Calculated properties

r2SCAN meta-GGA run on Ag at the Σ5 (310)/[001] symmetric tilt GB in body-centred cubic W, W substitutional site, 1.2 Å off the boundary plane, 1 solute/0.79 nm² (remark: this method missed its lab check) finished: segregation energy relative to a substitutional site in bulk W (negative = favorable segregation) = -0.87 eV